## wurtzite AlN doped with 33.3% Gd on the cation sites, (0001) thin film under +1% biaxial strain, one quasirandom Al₃₂Gd₁₆N₄₈ supercell, monodomain state
r²SCAN+rVV10 results
e33 (clamped-ion): -0.54 C/m2
e33 (internal-strain contribution): 2.53 C/m2
elastic constant C33 without internal-strain relaxation: 349 GPa

## wurtzite Al₀.₇₅Sc₀.₂₅N doped with 8.33% Y on the cation sites, (0001) thin film under -1% biaxial strain, one quasirandom Al₃₂Sc₁₂Y₄N₄₈ supercell, monodomain state
r²SCAN+rVV10 results
e33 (clamped-ion): -0.56 C/m2
e33 (internal-strain contribution): 2.68 C/m2
elastic constant C33 without internal-strain relaxation: 377 GPa

## wurtzite Al₀.₇₅Sc₀.₂₅N doped with 16.7% La on the cation sites, (0001) thin film under -3% biaxial strain, one quasirandom Al₂₈Sc₁₂La₈N₄₈ supercell, monodomain state
r²SCAN+rVV10 results
e33 (clamped-ion): -0.79 C/m2
e33 (internal-strain contribution): 1.95 C/m2
elastic constant C33 without internal-strain relaxation: 365 GPa

## indium-doped wurtzite AlN, 16.7% of cation sites, column-ordered along the c direction, Al₄₀In₈N₄₈ supercell, zero stress, monodomain
r²SCAN+rVV10 results
e33 (clamped-ion): -0.51 C/m2
e33 (internal-strain contribution): 1.95 C/m2
elastic constant C33 without internal-strain relaxation: 450 GPa

## wurtzite Al₀.₆₇Sc₀.₃₃N doped with 16.7% Y on the cation sites, (0001) thin film under -2% biaxial strain, one quasirandom Al₂₄Sc₁₆Y₈N₄₈ supercell, monodomain state
r²SCAN+rVV10 results
e33 (clamped-ion): -0.61 C/m2
e33 (internal-strain contribution): 2.92 C/m2
elastic constant C33 without internal-strain relaxation: 340 GPa

## wurtzite AlN with Zn on 16.7% of the cation sites and Ge on 16.7% of the cation sites, stress-free, one quasi-random Al32Zn8Ge8N48 cell, single domain
r²SCAN+rVV10 results
e33 (clamped-ion): -0.59 C/m2
e33 (internal-strain contribution): 1.71 C/m2
elastic constant C33 without internal-strain relaxation: 472 GPa

## ZrO₂:Ti (Pca2₁, Ti on 18.8% of cation sites), mechanically free, single Zr₂₆Ti₆O₆₄ SQS, monodomain, long axis as 1, polarization as 3, sign of P taken from the fluorite reference
r²SCAN+rVV10 results
remark: functionals disagree widely
e33 (clamped-ion): 0.66 C/m2
e33 (internal-strain contribution): -4.19 C/m2

## polar Pca2₁ HfO₂ containing Mg on 3.12% of cation sites together with compensating O-site vacancies on 1.56% of O sites, (111) thin film under +3% epitaxial strain, equal biaxial, one Hf₃₁MgO₆₃ SQS supercell, single-domain, Cartesian 1 along the longest lattice vector of the polar cell, 3 along +P with fluorite as the zero of polarization
r²SCAN+rVV10 results
remark: functionals disagree widely
e33 (clamped-ion): 0.55 C/m2
e33 (internal-strain contribution): -2.00 C/m2

## wurtzite AlN with 8.33% Ca and 8.33% Ti on the cation sublattice, (0001) thin film under -2% biaxial strain, one quasirandom Al₄₀Ca₄Ti₄N₄₈ supercell, monodomain state
r²SCAN+rVV10 results
e33 (clamped-ion): -0.60 C/m2
e33 (internal-strain contribution): 1.84 C/m2
elastic constant C33 without internal-strain relaxation: 456 GPa

## wurtzite Zn₀.₆₇Mg₀.₃₃O:Y with 8.33% cation-site substitution and 4.17% of cation sites vacant for charge compensation, zero external stress, random alloy modelled by one Zn₂₆Mg₁₆Y₄O₄₈ SQS, no domain walls
r²SCAN+rVV10 results
e33 (clamped-ion): -0.43 C/m2
e33 (internal-strain contribution): 2.05 C/m2
elastic constant C33 without internal-strain relaxation: 282 GPa

## polar Pca2₁ HfO₂ containing Ba on 9.38% of cation sites together with compensating O-site vacancies on 4.69% of O sites, mechanically free, single Hf₂₉Ba₃O₆₁ SQS, monodomain, long axis as 1, polarization as 3, sign of P taken from the fluorite reference
r²SCAN+rVV10 results
remark: a more distorted form of the stress-free polar phase is lower
e33 (clamped-ion): 0.51 C/m2
e33 (internal-strain contribution): -2.20 C/m2
elastic constant C33 without internal-strain relaxation: 402 GPa

## wurtzite AlN with Mg on 8.33% of the cation sites and Zr on 8.33% of the cation sites, (0001) film at +3% biaxial strain, one quasi-random Al40Mg4Zr4N48 cell, single domain
r²SCAN+rVV10 results
e33 (clamped-ion): -0.27 C/m2
e33 (internal-strain contribution): 3.04 C/m2
elastic constant C33 without internal-strain relaxation: 377 GPa

## wurtzite AlN with Gd on 25% of the cation sites, stress-free, one quasi-random Al36Gd12N48 cell, single domain
r²SCAN+rVV10 results
e33 (clamped-ion): -0.56 C/m2
e33 (internal-strain contribution): 2.26 C/m2
elastic constant C33 without internal-strain relaxation: 385 GPa

## polar Pca2₁ HfO₂ containing Ba on 3.12% of cation sites together with compensating O-site vacancies on 1.56% of O sites, (111) thin film under -2% epitaxial strain, equal biaxial, one Hf₃₁BaO₆₃ SQS supercell, single-domain, Cartesian 1 along the longest lattice vector of the polar cell, 3 along +P with fluorite as the zero of polarization
r²SCAN+rVV10 results
e33 (clamped-ion): 0.57 C/m2
e33 (internal-strain contribution): -2.50 C/m2
elastic constant C33 without internal-strain relaxation: 460 GPa

## polar orthorhombic (Pca21) Hf0.5Zr0.5O2 with Sn on 6.25% of the cation sites, (111) film at 0% biaxial strain, one quasi-random Hf15Zr15Sn2O64 cell, single domain, axis 1 the long one and 3 along the polarization as counted from fluorite
r²SCAN+rVV10 results
e33 (clamped-ion): 0.62 C/m2
e33 (internal-strain contribution): -2.44 C/m2
elastic constant C33 without internal-strain relaxation: 438 GPa

## wurtzite AlN with Zr on 6.25% of the cation sites and compensating vacancies on 2.08% of the cation sites, (0001) film at -3% biaxial strain, one quasi-random Al44Zr3N48 cell, single domain
r²SCAN+rVV10 results
e33 (clamped-ion): -0.59 C/m2
e33 (internal-strain contribution): 2.50 C/m2
elastic constant C33 without internal-strain relaxation: 506 GPa

## polar orthorhombic (Pca21) Hf0.5Zr0.5O2 with Ti on 12.5% of the cation sites, stress-free, one quasi-random Hf14Zr14Ti4O64 cell, single domain, axis 1 the long one and 3 along the polarization as counted from fluorite
r²SCAN+rVV10 results
remark: functionals disagree widely
e33 (clamped-ion): 0.66 C/m2
e33 (internal-strain contribution): -2.89 C/m2

## polar orthorhombic HfO₂ (space group Pca2_1) with 12.5% of the cations replaced by Al and 6.25% of the anions replaced by F, mechanically free, single Hf₂₈Al₄O₆₀F₄ SQS, monodomain, long axis as 1, polarization as 3, sign of P taken from the fluorite reference
r²SCAN+rVV10 results
remark: a more distorted form of the stress-free polar phase is lower
e33 (clamped-ion): 0.48 C/m2
e33 (internal-strain contribution): -2.15 C/m2
elastic constant C33 without internal-strain relaxation: 454 GPa

## wurtzite GaN doped with 33.3% Lu on the cation sites, (0001) thin film under 0% biaxial strain, one quasirandom Ga₃₂Lu₁₆N₄₈ supercell, monodomain state
r²SCAN+rVV10 results
e33 (clamped-ion): -0.79 C/m2
e33 (internal-strain contribution): 2.55 C/m2
elastic constant C33 without internal-strain relaxation: 353 GPa

## wurtzite GaN doped with 16.7% Sc on the cation sites, (0001) thin film under +3% biaxial strain, one quasirandom Ga₄₀Sc₈N₄₈ supercell, monodomain state
r²SCAN+rVV10 results
e33 (clamped-ion): -0.74 C/m2
e33 (internal-strain contribution): 2.65 C/m2
elastic constant C33 without internal-strain relaxation: 369 GPa

## yttrium- and germanium-doped Pca2_1 Hf₀.₅Zr₀.₅O₂ with the two dopants on 6.25% and 3.12% of the cation sites respectively and 1.56% of the O sites vacant for charge compensation, mechanically free, single Zr₁₅Hf₁₄Y₂GeO₆₃ SQS, monodomain, long axis as 1, polarization as 3, sign of P taken from the fluorite reference
r²SCAN+rVV10 results
remark: functionals disagree widely
e33 (clamped-ion): 0.58 C/m2
e33 (internal-strain contribution): -1.76 C/m2

## wurtzite GaN with 8.33% Ca and 8.33% Hf on the cation sublattice, (0001) thin film under -2% biaxial strain, one quasirandom Ga₄₀Ca₄Hf₄N₄₈ supercell, monodomain state
r²SCAN+rVV10 results
e33 (clamped-ion): -0.92 C/m2
e33 (internal-strain contribution): 1.67 C/m2
elastic constant C33 without internal-strain relaxation: 433 GPa

## polar o-ZrO₂ co-doped on the cation sublattice with Sc (3.12%) and Ta (3.12%), mechanically free, single Zr₃₀ScTaO₆₄ SQS, monodomain, long axis as 1, polarization as 3, sign of P taken from the fluorite reference
r²SCAN+rVV10 results
e33 (clamped-ion): 0.66 C/m2
e33 (internal-strain contribution): -2.31 C/m2
elastic constant C33 without internal-strain relaxation: 425 GPa

## HfO₂:Si (Pca2₁, Si on 3.12% of cation sites), mechanically free, single Hf₃₁SiO₆₄ SQS, monodomain, long axis as 1, polarization as 3, sign of P taken from the fluorite reference
r²SCAN+rVV10 results
e33 (clamped-ion): 0.59 C/m2
e33 (internal-strain contribution): -2.10 C/m2
elastic constant C33 without internal-strain relaxation: 461 GPa